According to r2SCAN on HSE06 geometries, Os on Mg's site in MgO (Fm-3m) (charge +1, spin 1/2, about D4h symmetry, nucleus: Os with 6 O at 2.07 to 2.14 Å, part of the defect and with the most spin) (remark: transition-metal guests' couplings missed their lab check; the orbital term is left out, and may be large; the isotropic part lacks core polarization; in a test radical the isotropic part was over 25% off the all-electron value) has a ¹⁸⁹Os hyperfine anisotropy (A∥ − A_iso)/2 of -76.4 MHz.
At the ωB97M-V/SMD//B3LYP-D4 level, the aqueous cleavage of the Ti-O bond of Ti(OSiH3)2(OH)-OSiH3 (a cluster model of a silicate of Ti) by water (model with 3 extra explicit waters, bond hydrolysis in pure water) (remark: this method missed its lab check; the change with temperature is unreliable; the metal has fewer neighbors than in many solids, so may react far more easily than its film; the metal may hold too few waters; ωB97M-V's barriers on metals are below measured ones; forms with a further bridge, which can be much lower, were left out) shows a ΔG‡(80 °C, largest rise from reactants or any earlier minimum) of 61.4 kJ mol⁻¹, a log10(k_Eyring/s⁻¹) per bond at 80 °C in pure water of 3.8, a ΔG‡(160 °C, largest rise from reactants or any earlier minimum) of 77.6 kJ mol⁻¹ and a log10(k_Eyring/s⁻¹) per bond at 160 °C in pure water of 3.6.
At the DD-PBE0 on HSE06 geometries level, a nitrogen–fluorine defect pair (N_O–F_O) in rutile GeO2 (charge +1, spin 1/2, about C2v symmetry, nucleus: O with 3 Ge at 1.89 to 1.90 Å, 2.65 Å from the atom with the most spin, mean of 4 alike) shows an a_iso(¹⁷O) of -6.58 MHz, an electron–nuclear dipolar coupling constant T for ¹⁷O (A∥ = A_iso + 2T) of -3.93 MHz, a quadrupolar coupling constant χ of oxygen-17 of 7.90 MHz and a Voronoi spin population of the atom of 0.020 electrons.
According to PBEsol at r2SCAN's lattice, F on N's site next to Li on Ga's site in wurtzite GaN (P63mc) (charge 0, Cs symmetry, local vibrational mode: the 3rd highest of 6, mostly of atoms other than the defect's Li and F, in a phonon gap) (remark: its lab check passed, but had no case like this) has a harmonic vibrational frequency (72-site supercell, single k-point) of 486 cm-1.
At the optB88-vdW//rev-vdW-DF2 level, Al(N(CH3)2)3 adsorbed on Al-terminated θ-CuAl2(001) precovered with 3.3 (Cp) per nm² (1.83 nm² surface supercell) (remark: the same calculation in rev-vdW-DF2 missed its lab check on clean surfaces; it binds differently on the clean surface) shows a ΔE_ads relative to the clean surface (positive = weaker adsorption) of 1.62 eV.
According to r2SCAN molecular dynamics, the recoil ejection of SiO from the surface of Si0.5Ge0.5(100)-(2×1) with one H on each dimer atom, then O added at 6.5 per nm² (outward-normal kick to the whole SiO group incl. shared ligands, 1 Si-Ge, 2 Si-O and 1 O-Si bonds to the surface, Si 2.45 Å below the highest atom, 1.22 nm² cell, 0 K, one trajectory, 17.73 eV recoil) has a vertical displacement of SiO at 6.22 fs of 0.53 angstrom, a vertical displacement of SiO at 13.17 fs of 1.05 angstrom, a vertical displacement of SiO at 21.6 fs of 1.56 angstrom, a vertical displacement of SiO at 32.1 fs of 2.06 angstrom, a vertical displacement of SiO at 44.1 fs of 2.50 angstrom and a vertical displacement of SiO at 61.56 fs of 3.03 angstrom.
According to r2SCAN, an O atom (bonded to 1 In, 1 Ga and 1 Zn; 2.57 Å from the defect) at an O vacancy holding one H (charge -1; as H on metal; the missing O was bonded to 1 In and 2 Ga; nearest metals Ga at 1.8 Å, In at 2.4 Å, Ga at 2.8 Å, In at 3.4 Å and Ga at 3.5 Å) in amorphous phase of In-Ga-Zn-O with 3:2:1 cation stoichiometry (remark: not checked against measurements; a learned potential made the glass; it may ionize in a larger cell; metals trap two of the electrons, and in HSE06 such forms are almost never as stable as charge +1; without the cell's charged background, about 0.2 eV higher per unit of positive charge; with the core hole its sign may differ) has an initial-state O 1s core-level binding energy shift relative to the O average in the defect-free film of -0.17 eV and an O 1s binding energy shift without final-state effects, relative to the same atom in the absence of the defect of 0.28 eV.
According to HSE06, a strontium–silicon defect pair (Sr_Hf–Si_Hf) in monoclinic HfO2 (P21/c, No. 14) (charge -1, spin 1/2, about C1 symmetry, nucleus: O with 3 Hf at 2.05 to 2.12 Å, 2.68 Å from the atom with the most spin) (remark: this charge is never the stable one) has an a_iso(¹⁷O) of -4.80 MHz, an electron–nuclear dipolar coupling constant T for ¹⁷O (A∥ = A_iso + 2T) of -3.16 MHz, a quadrupolar coupling constant χ of oxygen-17 of -0.76 MHz, an EFG asymmetry parameter η of 0.60, a Voronoi spin population of the atom of 0.017 electrons and a s contribution to the site's PAW-sphere spin magnetisation of 0.001 electrons.
According to HSE06, a zinc–sulfur defect pair (Zn_Ga–S_O) in β-Ga2O3 (charge 0, spin 1/2, on the Ga site with 4 O at a mean 1.84 Å and the O site with 3 Ga at a mean 1.91 Å, about Cs symmetry, nucleus: Ga with 5 O at 1.94 to 2.12 Å and 1 S at 2.32 Å, 2.32 Å from the atom with the most spin, mean of 2 alike) (remark: this charge is never the stable one; the isotropic part lacks core polarization) has a gallium-69 hyperfine parameter along the principal axis of weakest coupling of -49.6 MHz, an intermediate-magnitude principal value of the ⁶⁹Ga hyperfine tensor of -49.8 MHz and a principal value of A(⁶⁹Ga) with the greatest magnitude of -51.8 MHz.
At the PBEsol level, Si substituting for Cu at the coincidence interface of Al-terminated θ-CuAl2(001) with Ta-terminated WC-type TaN(0001) (interfacial solute density of one atom per 1.08 nm², 3:15 surface cells in coincidence at 15°, TaN side strained by 0.1% and -3.7%) (remark: not checked against measurements; an idealized interface, with no sites tried inside the TaN) shows a solute binding energy at the most stable site relative to a substitutional site in bulk CuAl2, negative if bound of -0.39 eV.
According to RPBE//r2SCAN+rVV10, the reaction NH* → N* + H* (decomposition of an adsorbed fragment; the group's H moves to a surface Ge atom that is bonded to its site) bridging neighbouring atoms of two dimers in one row (Ge and Ge) on otherwise unpassivated Ge(001)-(2×1) (surface cell area 2.56 nm²) (remark: r2SCAN+rVV10 missed its lab check on barriers; the surface rearranged as it relaxed) has an energy barrier of 2.28 eV and an Ea,rev of 1.26 eV.
According to harmonic transition-state theory on RPBE//rev-vdW-DF2, the reaction Ru(Me-amd)2(CO)2* → Ru(CH3NC(CH3)NCH2)(Me-amd)(CO)2* + H* on Ru(0001) precovered with 23.9 B per nm² (1.59 nm² cell, Me-amd: N,N'-dimethylacetamidinate) (remark: the saddle has no imaginary mode on a rigid slab; the surface itself rearranges; the search may have missed a lower arrangement of the layer; may be too fast, as any rise to the separated fragments isn't counted) has a log10 γ at 300 °C, γ = reaction probability per gas-surface collision of -14.0.
At the RPBE + harmonic transition-state theory on rescaled rev-vdW-DF2 geometries and vibrations level, inward hopping of S at the Ti (0001) facet (S areal density 1.9 nm⁻², initial state: most stable surface site, final state: most stable subsurface site no deeper than 2.15 Å) (remark: not checked against measurements; magnetic, but relaxed without spin; a whole plane shifted sideways, so it may depend on the slab's size; rough, as the saddle is mainly a motion of other atoms) shows a common logarithm of the first-order rate constant (s⁻¹) at 200 °C of -6.8, a common logarithm of the first-order rate constant (s⁻¹) at 300 °C of -3.4 and a common logarithm of the first-order rate constant (s⁻¹) at 400 °C of -1.1.
According to r2SCAN-D4//ωB97X-D3(BJ), the gas-phase abstraction RuCl4 + CH3 → RuCl3 + CH3Cl (remark: the same calculation in ωB97M-V missed its lab check on activation energies; a ground state's spin is unsure) has an activation enthalpy at 298 K relative to the separated reactants on the doublet surface of -42.4 kJ mol⁻¹.
At the HSE06 (partly with r2SCAN force constants) + T-matrix and Boltzmann transport level, Ir on Si's site in β-Si3N4 (P63/m) (charge +1, no free-carrier scattering, averaged over directions) (remark: the same calculation in r2SCAN missed its lab check on dopants that give free carriers; the defect's scattering is probably a little low; this method makes the pure crystal's conductivity far too high; a defect's relative effect may be much too large) shows a defect concentration for a 10% reduction in lattice thermal conductivity at 300 K of 1.3e+18 cm^-3 and a defect concentration for a 50% reduction in lattice thermal conductivity at 300 K of 2.3e+19 cm^-3.
At the harmonic transition-state theory on r2SCAN+rVV10//rev-vdW-DF2 level, the reaction SiHCl3* → SiCl3* + H* on Co/Si-terminated CoSi(100) precovered with 1.9 (Cp) per nm² (1.56 nm² cell) (remark: the same calculation in rev-vdW-DF2 missed its lab check on clean surfaces' barriers; the slab's lower magnetic state isn't used; may be too fast, as any rise to the separated fragments isn't counted) shows a log10 of the rate constant of the forward reaction in s⁻¹ at 200 °C of 7.7, a log10 of the rate constant of the forward reaction in s⁻¹ at 300 °C of 8.6 and a log10 of the rate constant of the forward reaction in s⁻¹ at 400 °C of 9.2.